Q: What does r²SCAN + transition-state theory with r²SCAN vibrations give for zirconium monosilicide in Cmcm (ideal stoichiometry) (remark: this method missed its lab check on diffusion in compounds; a lower path may exist)?
A: The activation energy for net-transport (not tracer) diffusion of Zr along the b axis at 300 °C is 6.78 eV, the log10 of the mass-transport (non-tracer) diffusion coefficient of Zr along the b axis in cm²/s at 100 °C is -90.4, the log10 of the mass-transport (non-tracer) diffusion coefficient of Zr along the b axis in cm²/s at 300 °C is -58.5, the log10 of the mass-transport (non-tracer) diffusion coefficient of Zr along the b axis in cm²/s at 400 °C is -49.6, the pre-exponential factor of the net-transport (non-tracer) diffusion coefficient of Zr along the b axis is 10 cm²/s and the activation volume ΔV* of the net-transport diffusion coefficient of Zr along b (not the tracer coefficient) is 2.04 atomic volumes.